| Compound | Case | Theory | Remark | Total electron-impact ionization cross section at 50 eV [Å²] | Total electron-impact ionization cross section at 70 eV [Å²] | Total electron-impact ionization cross section at 100 eV [Å²] | Total electron-impact ionization cross section at 200 eV [Å²] | Total electron-impact ionization cross section at 500 eV [Å²] | Total electron-impact ionization cross section at 1000 eV [Å²] |
|---|---|---|---|---|---|---|---|---|---|
| gaseous TiCl(OH) | name: chloro(hydroxo)titanium | binary-encounter-Bethe (BEB) theory on Hartree-Fock orbitals with an ωB97M-V threshold | not checked against measurements; Hartree-Fock's electronic state may differ from DFT's | 8.12 | 8.61 | 8.46 | 6.87 | 4.13 | 2.53 |
| gaseous B(vinyl)2 | name: divinylboron | binary-encounter-Bethe (BEB) theory on Hartree-Fock orbitals with an ωB97M-V threshold | not checked against measurements | 11.3 | 11.8 | 11.3 | 8.80 | 5.09 | 3.07 |
| gaseous SnMe3(NC4H8) | name: trimethyl(pyrrolidino)tin | binary-encounter-Bethe (BEB) theory on Hartree-Fock orbitals with an ωB97M-V threshold | not checked against measurements | 23.8 | 25.1 | 24.2 | 19.0 | 11.0 | 6.62 |
| gaseous GeMe3(Me-amd) | name: (N,N'-dimethylacetamidinato)trimethylgermane | binary-encounter-Bethe (BEB) theory on Hartree-Fock orbitals with an ωB97M-V threshold | not checked against measurements | 24.9 | 26.4 | 25.7 | 20.3 | 11.8 | 7.15 |